NiB(130) (Cmcm), without spin polarization
functional: r²SCAN
workfunction: 5.3 eV

Sc2HfN3 (I4/mmm), (110) surface
functional: r²SCAN
workfunction: 2.0 eV

Au4CuRb(131) (Cmmm)
functional: r²SCAN
workfunction: 3.6 eV

W3BC(130) (Cmcm)
functional: r²SCAN
workfunction: 4.5 eV

RhO2(001) (Pnma)
functional: r²SCAN+rVV10
workfunction: 6.6 eV

ReK2O3(001) (Immm)
functional: GGA-PBEsol
workfunction: 1.7 eV

NiSi3 (R-3m), (01-18) surface, no spin
functional: r²SCAN
workfunction: 4.7 eV

CaNiGe3 (Pm-3n), (110) surface, no spin
functional: r²SCAN
workfunction: 3.5 eV

SnFeHf(110) (F-43m)
functional: r²SCAN
workfunction: 4.3 eV

HfSiAs(001) (P4/nmm)
functional: r²SCAN
workfunction: 5.1 eV

CrB-type MnB(010)
functional: GGA-PBEsol
workfunction: 4.5 eV

TiRu2Sb(102) (I4/mmm)
functional: r²SCAN
workfunction: 4.1 eV

ReV2(12-32) (P-3m1)
functional: r²SCAN
workfunction: 4.1 eV

AlGa2Ni3(11-20) (P-3m1), without spin polarization
functional: r²SCAN
workfunction: 4.8 eV

SnOs2Zr3LaBaS(001) (P4/nmm)
functional: GGA-PBEsol
workfunction: 1.7 eV

Ru2ZnSn (P4/mmm), (101) surface
functional: r²SCAN+rVV10
workfunction: 4.3 eV

ZrW2O6 (P21/c), (011) surface
functional: r²SCAN
workfunction: 4.4 eV

D022 VAl3 (I4/mmm), (110) surface
functional: r²SCAN+rVV10
workfunction: 4.1 eV

Co2TaAl (Fm-3m), (111) surface
functional: r²SCAN
workfunction: 4.5 eV

Sc6K2Te9(0001) (P-31m)
functional: r²SCAN+rVV10
workfunction: 1.0 eV

BaNi2P4 (Cccm), (101) surface, no spin
functional: r²SCAN
workfunction: 3.9 eV

AlCa3Ge2(102) (Pnma)
functional: r²SCAN
workfunction: 2.9 eV

CoMo3Ti4(02-21) (R-3m)
functional: r²SCAN
workfunction: 3.9 eV

CaCu5-type Cu5Y(30-31)
functional: r²SCAN
workfunction: 3.9 eV

Zr7Y2N10(0001) (P63/mmc)
functional: r²SCAN
workfunction: 6.5 eV

ZnBe2Sr3Si3(001) (Cmcm)
functional: r²SCAN
workfunction: 1.9 eV

NiRhBi4 (P21/c), (100) surface, no spin
functional: r²SCAN+rVV10
workfunction: 4.1 eV

L12 Al3Sc(110) (Pm-3m)
functional: r²SCAN
workfunction: 4.0 eV

Al3Li(114) (I4/mmm)
functional: r²SCAN
workfunction: 3.9 eV

CdSnBi2 (I-42d), (102) surface
functional: r²SCAN+rVV10
workfunction: 4.2 eV

AuMgLi(110) (F-43m)
functional: r²SCAN
workfunction: 3.4 eV

RuCoY2(110) (Fm-3m)
functional: r²SCAN
workfunction: 3.5 eV